First-principles data

Compound; Symmetry; System; Theory; Remark; Result
an extra Ru atom in amorphous MgAl2O4; -; charge 0, mean over cells' lowest sites; PBEsol on r²SCAN geometries; "not checked against measurements; a learned potential made the glass"; "solution energy with bulk ruthenium as the reference state 4.34 eV; solution energy (atomic Ru reference) -3.43 eV"
Ta₂N; P-31m; Y on the Ta site; RPBE on r²SCAN geometries; not checked against measurements; Y impurity formation energy, referenced to bulk Y and bulk Ta 0.50 eV
RhSi; Pnma; Au interstitial; r2SCAN; "not checked against measurements; it pushes an atom of Rh off its site"; E_sol(Au) vs. bulk Au 3.90 eV
manganese interstitial in amorphous Al₂O₃; -; charge +3, Fermi level at mid-gap, mean over cells' lowest sites; HSE06 on r²SCAN geometries; "not checked against measurements; a learned potential made the glass; the glass settled further in some cells"; solution energy (atomic Mn reference) -1.88 eV
AlTa₂C; P6₃/mmc; Ir interstitial; r2SCAN; not checked against measurements; E_sol(Ir) vs. bulk Ir 0.42 eV
TaB₂; P6/mmm; Mn interstitial; r2SCAN; "not checked against measurements; the ideal crystal is unstable in this method; it pushes an atom of B off its site"; E_sol(Mn) vs. bulk Mn 5.51 eV
boron interstitial in amorphous Ru₈₀P₂₀; -; relaxed from the largest voids, mean over sites; r2SCAN; "not checked against measurements; a learned potential made the glass"; solution energy with bulk boron as the reference state -0.48 eV
iridium interstitial in amorphous ZrO₂; -; charge +3, Fermi level at mid-gap, mean over cells' lowest sites; r²SCAN+rVV10 on r²SCAN geometries; "not checked against measurements; a learned potential made the glass"; "solution energy with bulk iridium as the reference state 2.40 eV; solution energy (atomic Ir reference) -5.18 eV"
TaN; P-62m; Cr on the Ta site, the lowest of the inequivalent sites, rich limits set by the pure elements or spontaneous vacancies, ignoring other compounds; r2SCAN; "not checked against measurements; may not be converged with the cell's size"; "Cr impurity formation energy in the Ta-rich limit, referenced to bulk Cr 1.69 eV; Cr impurity formation energy in the N-rich limit, referenced to bulk Cr -1.00 eV"
TaC; Fm-3m; S trapped at a vacancy of C, S next to 6 Ta and 12 C, including the vacancy's formation, S taken from S2 gas, removed C referred to the pure element; PBEsol on rescaled r²SCAN geometries; not checked against measurements; "solution energy without ZPE correction 0.78 eV; energy of dissolution (r2SCAN ZPVE included) 0.83 eV"
iridium interstitial in amorphous MgSiO₃; -; charge +3, Fermi level at mid-gap, mean over cells' lowest sites; PBEsol on r²SCAN geometries; "not checked against measurements; a learned potential made the glass"; "solution energy with bulk iridium as the reference state 5.94 eV; solution energy (atomic Ir reference) -2.43 eV"
palladium interstitial in amorphous HfO₂; -; charge 0, mean over cells' lowest sites; HSE06 on r²SCAN geometries; "not checked against measurements; a learned potential made the glass; the glass settled further in some cells"; solution energy (atomic Pd reference) -1.54 eV
Ta₄N₅; I4/m; Cr interstitial; RPBE on r²SCAN geometries; not checked against measurements; E_sol(Cr) vs. bulk Cr 1.72 eV
atomic Ti incorporated interstitially in silicon-rich a-SiN:H ([H] = 13 at.%); -; charge +2, Fermi level at mid-gap, mean over cells' lowest sites; DD-PBE0 on r²SCAN geometries; "not checked against measurements; the glass is a bond-switching model"; solution energy (atomic Ti reference) -2.89 eV
Ni2Al3; P-3m1; Au on Al's site, the lowest of the inequivalent sites, rich limits set by the pure elements or spontaneous vacancies, ignoring other compounds; optB86b-vdW on r²SCAN geometries; not checked against measurements; "Au impurity formation energy in the Ni-rich limit, referenced to bulk Au -0.01 eV; Au impurity formation energy in the Al-rich limit, referenced to bulk Au 1.02 eV"
AlTiN₂; I4₁/amd; Sb on the Al site, an ordered alloy; optB86b-vdW on r²SCAN geometries; not checked against measurements; Sb impurity formation energy, referenced to bulk Sb and bulk Al 7.30 eV
GeO₂ in the amorphous state; -; one triplet O2 molecule, at one cell's lowest site, centred 2.96 Å from the nearest atom of the undisturbed glass, closest contact O to O 2.95 Å; PBE0-D3(BJ) on r²SCAN+rVV10 geometries; "not checked against measurements; a learned potential made the glass; the search can miss sites where the gas takes an electron or reacts"; insertion energy (from the gas phase, negative when bound) -0.18 eV
InGaZnO₄ in the amorphous state; -; one Ne atom, at one cell's lowest site, centred 2.39 Å from the nearest atom of the undisturbed glass, closest contact Ne to Zn 2.47 Å; r²SCAN+rVV10; "not checked against measurements; a learned potential made the glass"; "insertion energy (from the gas phase, negative when bound) 0.28 eV; ZPE correction to the solution energy 0.03 eV"
an extra Ga atom in amorphous NbN; -; relaxed from the largest voids, mean over sites; r2SCAN; "not checked against measurements; a learned potential made the glass; an estimate, as the glass settled further at some sites"; solution energy with bulk gallium as the reference state 0.97 eV
MoSi₂; I4/mmm; O interstitial, most stable site, O next to 2 Si and 2 Mo, O taken from O2 gas; r2SCAN; not checked against measurements; "solution energy without ZPE correction 1.17 eV; ZPE-corrected solution energy 1.22 eV"
VSi2; P6222; O trapped at a vacancy of V, O next to 3 Si, including the vacancy's formation, O taken from O2 gas, removed V referred to the pure element; RPBE on rescaled r²SCAN geometries; not checked against measurements; "solution energy without ZPE correction 1.83 eV; energy of dissolution (r2SCAN ZPVE included) 1.86 eV"
an extra Sr atom in amorphous sp²-bonded BN; -; charge +2, Fermi level at mid-gap, mean over cells' lowest sites; DD-PBE0 on r²SCAN geometries; "not checked against measurements; the glass is a bond-switching model; the glass settled further in some cells"; solution energy (atomic Sr reference) -4.30 eV
interstitial metal impurity, Zn, in hydrogenated amorphous Si with 10 at.% H; -; charge +2, Fermi level at mid-gap, mean over cells' lowest sites; r2SCAN; "not checked against measurements; a learned potential made the glass; charge or spin leaves the guest in some cells; the glass settled further in some cells"; "solution energy with bulk zinc as the reference state 0.87 eV; solution energy (atomic Zn reference) -0.60 eV"
HfN; Fm-3m; vanadium on the Hf site, rich limits set by the pure elements or spontaneous vacancies, ignoring other compounds; r2SCAN; not checked against measurements; "V impurity formation energy in the Hf-rich limit, referenced to bulk V 0.60 eV; V impurity formation energy in the N-rich limit, referenced to bulk V -0.29 eV"